Simulation summary

| crystal | case | theory | remark | result |
|---|---|---|---|---|
| Si(100)-2×1 fully covered by H–Si–Si–NH2 dimers with the same orientation along the row | reaction [C4H9S]* + MoCl5 → Cl* + [C4H9S]MoCl4 at a full inhibitor layer of butanethiol (bound by BuSH + NH2* → C4H9S* + NH3; 3.4 per nm²), 1.18 nm² supercell, gas pressure 10 Pa | transition-state theory on rev-vdW-DF2//r²SCAN+rVV10 | not checked against measurements; with estimated vibrations | log₁₀ of the net reaction rate per surface site (s⁻¹) at 250 °C, side reactions ignored -7.0; log₁₀ of the net reaction rate per surface site (s⁻¹) at 400 °C, side reactions ignored -5.9; log₁₀ of the net reaction rate per surface site (s⁻¹) at 550 °C, side reactions ignored -5.2 |
| TiN(111) with a full monolayer of O at the next-layer N lattice sites and 1/3 ML H bonded to O | tetrakis(dimethylamido)hafnium adsorbed on a full inhibitor layer of 3-hexyne (bound by hexyne + H* → C6H11*; 3.1 per nm²), surface cell area 1.62 nm² | r²SCAN+rVV10 | not checked against measurements | molecular E_ads, negative for exothermic adsorption -0.70 eV |
| Mo(110), with half a layer of O in threefold hollows (2×1) | reaction MoF6 → MoF5* + F*, 1.12 nm² cell, gas at 10 Pa | transition-state theory on r²SCAN+rVV10 | this method missed its lab check on sticking probabilities; from a constrained structure, not a true saddle; includes a rearrangement of the surface; its electronic state is in doubt; with estimated vibrations | Arrhenius activation energy Ea with the adsorbed state as initial state, T = 250 °C 0.73 eV; log10 of the prefactor of the reaction from the adsorbed state in s⁻¹ at 250 °C 13.4; log10 of the forward rate constant from the adsorbed state (s⁻¹) at 250 °C 6.4; log10 of the forward turnover frequency in s⁻¹ at 250 °C, neglecting the reverse reaction 4.2 |
| amorphous SiO2 surface bearing 4.1 OH groups per nm² | reaction AlH3(NMe3) → AlH3* + NMe3 (AlH3(NMe3) = trihydrido(trimethylamine)aluminium), surface cell area 1.45 nm² | r²SCAN+rVV10 | one patch of a glass that a learned potential made; the slab has a lower form | d(Al–O) of the new bond in the product 1.96 Å |
| hydroxylated rutile SnO2 (110) slab with 4.7 terminal OH/nm² and 4.7 bridging OH/nm² | reaction O-[C3H9Si]* + HfCl4 → O-HfCl3* + [C3H9Si]Cl at a full inhibitor layer of (dimethylamino)trimethylsilane (bound by SiMe3(NMe2) + H* → SiC3H9* + C2H7N; 2.3 per nm²), 1.29 nm² supercell, gas pressure 10 Pa | transition-state theory on HSE06-D3(BJ)//r²SCAN+rVV10 | not checked against measurements; from a constrained structure, not a true saddle; sensitive to the slab's thickness; the top may be a constrained point on the way into the layer; with estimated vibrations | Arrhenius activation energy Ea with the adsorbed state as initial state, T = 250 °C 1.19 eV; log10 of the forward rate constant from the adsorbed state (s⁻¹) at 250 °C 0.2; log10 of the backward rate constant (s⁻¹) at 250 °C 0.7; log10 of the reaction probability at 250 °C -13.3 |
| bare W(110) | reaction W-[C4H11Si]* + MoCl5 → W-MoCl4* + [C4H11Si]Cl at a full inhibitor layer of butylsilane (bound by SiH3(nBu) → SiC4H11* + ½ H2; 4.7 per nm²), 1.48 nm² cell, gas at 10 Pa | transition-state theory on r²SCAN+rVV10 | not checked against measurements; from a constrained structure, not a true saddle; the top is only an upper limit; the top may be a constrained point on the way into the layer; with estimated vibrations | log10 of the reaction probability at 400 °C -1.1 |
| Cu (111), bare | inhibitor layer of diethyl disulfide (bound by Et2S2 → 2 C2H5S*), lateral cell area 1.48 nm², 0.7 molecules per square nanometre | r²SCAN+rVV10 | - | surface work function 4.28 eV |
| bare Ru(0001) | reaction [C7H7N]H* + Ru(EtCp)2 → [C7H7N]Ru(EtCp)* + EtCpH (Ru(EtCp)2 = bis(ethylcyclopentadienyl)ruthenium) at a full inhibitor layer of p-toluidine (bound by toluidine → C7H8N* + ½ H2; 1.9 per nm²), 1.57 nm² cell | optB88-vdW//r²SCAN+rVV10 | not checked against measurements | saddle-point energy relative to the isolated reactants 1.77 eV; energy barrier with respect to the adsorbed state 2.79 eV; reaction energy to the adsorbed products, relative to the separated reactants 1.65 eV; overall energy change of reaction from isolated reactants to isolated products 1.54 eV |
| amorphous WO3, OH coverage 4.1 nm⁻² (native WOx model) | reaction Si(nPr)(OMe)3 → Si(nPr)(OMe)2* + OMe* (Si(nPr)(OMe)3 = trimethoxy(propyl)silane), 1.46 nm² supercell, gas pressure 10 Pa | transition-state theory on HSE06-D3(BJ)//r²SCAN+rVV10 | r2SCAN+rVV10 missed its lab check on sticking probabilities; a higher saddle may lie on the way; an unconfirmed saddle; from a constrained structure, not a true saddle; one patch of a glass that a learned potential made; with estimated vibrations | log10 of the forward rate constant from the adsorbed state (s⁻¹) at 250 °C 1.3 |
| amorphous HfO2 surface bearing 6.7 OH groups per nm² | H2O adsorbed on a full inhibitor layer of aniline (bound by aniline + OH* → C6H6N* + H2O; 4.2 per nm²), surface cell area 1.19 nm² | transition-state theory on r²SCAN+rVV10 | this method missed its lab check on layers' densities and losses; one patch of a glass that a learned potential made | kB T² d ln k_des/dT for molecular desorption at 250 °C 0.95 eV; lg(A/s⁻¹) for desorption of the undissociated molecule, T = 250 °C 16.2; log10(k_des/s⁻¹) for molecular desorption at 150 °C 4.9; log10(k_des/s⁻¹) for molecular desorption at 250 °C 7.1; log10(k_des/s⁻¹) for molecular desorption at 350 °C 8.6; log10(k_des/s⁻¹) for molecular desorption at 450 °C 9.6 |
| bare Ir(111) | reaction Ru(tmm)(CO)3 → C7H5O3Ru* + H* (by C-H scission; Ru(tmm)(CO)3 = tricarbonyl(trimethylenemethane)ruthenium) at a full inhibitor layer of (dimethylamino)trimethylsilane (bound by SiMe3(NMe2) → SiC5H14N* + ½ H2; 1.9 per nm²), less one molecule per cell,, 1.59 nm² cell | r²SCAN+rVV10 | other bonds change too | dTS(C–H), reacting atoms 1.45 Å; dTS(H–Ir), reacting atoms 1.65 Å; dTS(C–Ir), reacting atoms 2.19 Å |
| wz-CoO(0001) with 5.7 bridging OH nm⁻², as a model of the native oxide on cobalt | reaction Ru(tmm)(CO)3 → C7H5O3Ru* + H* (by C-H scission, and then H2O leaves to the gas; Ru(tmm)(CO)3 = tricarbonyl(trimethylenemethane)ruthenium) at a full inhibitor layer of 3-hexyne (bound by hexyne + H* → C6H11*; 2.8 per nm²), surface cell area 1.40 nm² | optB88-vdW//r²SCAN+rVV10 | not checked against measurements; this method nearly closes the oxide's gap | reaction energy to the adsorbed products, relative to the separated reactants 1.93 eV; overall energy change of reaction from isolated reactants to isolated products 2.99 eV |
| amorphous Si3N4 with 4.3 NH2 and 4.3 NH per 100 Å² of surface | dicobalt hexacarbonyl tert-butylacetylene adsorbed, surface cell area 1.16 nm² | r²SCAN+rVV10 | a lower, reacted state exists; one patch of a glass that a learned potential made; the slab has a lower form | shift in the slab cell's dipole moment caused by adsorption (positive end towards vacuum counted as positive) -0.35 e Å; adsorption-energy ZPE correction 0.02 eV; entropy change upon adsorption within the harmonic approximation, T = 250 °C, p = 1 bar -209 J/(mol K) |
| Co (0001), bare | dicarbonyl(cyclopentadienyl)cobalt adsorbed on a full inhibitor layer of (dimethylamino)trimethylsilane (bound by SiMe3(NMe2) → SiC5H14N* + ½ H2; 2.0 per nm²), less one molecule per cell,, 1.47 nm² supercell, gas pressure 10 Pa | transition-state theory on optB88-vdW//r²SCAN+rVV10 | not checked against measurements; with estimated vibrations | log10 θ_mol,eq (fractional, non-reactive) at 250 °C 0.0 |
| amorphous MoO3 with 4.1 OH per nm² (a model of molybdenum's native oxide), carrying the product of Ru(chd)(CO)3 → Ru(chd)(CO)2* + CO | reaction Ru(chd)(CO)2* + H2 → Ru(chd)(CO)(H2)* + CO, 1.46 nm² cell, gas at 10 Pa | transition-state theory on optB88-vdW//r²SCAN+rVV10 | not checked against measurements; an approximate top, which may be no true saddle; one patch of a glass that a learned potential made; the precursor's own reaction is doubtful; with estimated vibrations | log10 of the forward rate constant from the adsorbed state (s⁻¹) at 250 °C -2.7 |